Relaxed structures from a DFT study of the reaction SiH3Cl* → SiH2Cl* + H* on Si-terminated C54-TiSi2(111) precovered with 15.4 F per nm²

They can include metastable forms and reference structures, such as a clean host or a free molecule. Learned potentials proposed many of the starting structures, and made any amorphous part.

A slab (F21Si48Ti24), relaxed in rev-vdW-DF2 with the first 30 atoms held:
93
Lattice="11.8869 0 0 -3.2621 11.4608 0 0 0 25" pbc="T T F"
Si 0.07 2.651 6
Si 6.014 2.651 6
Si 2.945 6.471 6
Si 8.889 6.471 6
Si -0.123 10.292 6
Si 5.82 10.292 6
Si 3.042 1.896 6.934
Si 8.986 1.896 6.934
Si -0.026 5.716 6.934
Si 5.917 5.716 6.934
Si 2.849 9.536 6.934
Si 8.792 9.536 6.934
Ti 5.072 0.384 7.256
Ti 11.016 0.384 7.256
Ti 2.004 4.204 7.256
Ti 7.947 4.204 7.256
Ti -1.065 8.024 7.256
Ti 4.879 8.024 7.256
Ti -0.968 3.448 8.19
Ti 4.975 3.448 8.19
Ti 1.907 7.269 8.19
Ti 7.85 7.269 8.19
Ti -1.162 11.089 8.19
Ti 4.782 11.089 8.19
Si 1.062 1.936 8.512
Si 7.005 1.936 8.512
Si 3.937 5.757 8.512
Si 9.88 5.757 8.512
Si 0.868 9.577 8.512
Si 6.812 9.577 8.512
Si 3.981 1.206 9.417
Si 9.933 1.213 9.445
Si 0.965 5.006 9.395
Si 6.885 5.01 9.417
Si 3.812 8.844 9.428
Si -2.131 8.854 9.395
Si 2.919 3.456 9.705
Si 8.863 3.471 9.724
Si -0.18 7.272 9.664
Si 5.751 7.269 9.69
Si 2.675 11.133 9.707
Si 8.647 11.122 9.695
Si 0.04 2.675 10.631
Si 2.769 6.484 10.609
Si -0.261 10.238 10.617
Si 5.941 2.733 10.655
Si 8.88 6.507 10.676
Si 5.695 10.346 10.81
Ti -1.006 5.014 10.961
Ti 1.813 8.798 10.961
Ti 7.752 8.831 10.962
Ti 2.074 1.163 11.087
Ti 7.963 1.224 11.078
Ti 4.904 5.103 11.051
Ti 4.79 0.431 11.94
Ti 1.815 4.117 11.942
Ti -1.21 7.948 11.931
Ti 4.633 7.889 11.926
Ti 10.917 0.389 11.975
Si 3.983 2.888 12.047
Ti 7.806 4.135 11.989
Si 7.008 6.649 12.086
Si -2.224 10.262 12.056
Si 10.144 2.832 12.152
Si 0.888 6.527 12.153
Si 3.65 10.378 12.188
F 4.582 6.076 12.812
F 2.863 0.693 13.049
Si 10.198 5.412 13.348
F 7.889 1.482 13.391
Si 7.098 9.26 13.363
Si 6.237 1.764 13.631
Si 0.307 2.628 13.619
F 6.54 3.458 13.583
F 9.688 6.992 13.626
F 1.038 10.458 13.609
F 7.02 6.442 13.715
F 6.736 10.896 13.674
F 0.208 0.936 13.765
F 5.594 8.645 13.792
Si -0.637 10.353 13.828
F 3.809 10.475 13.825
F 8.779 4.669 13.884
F -0.499 8.703 14.047
Si 1.931 6.507 14.237
F 3.117 7.603 14.178
F 2.587 5.024 14.359
F -0.811 5.228 14.679
F 7.959 8.974 14.681
F 6.065 1.586 15.206
F 0.268 2.897 15.201
F -0.9 10.904 15.289
F 1.213 6.798 15.615
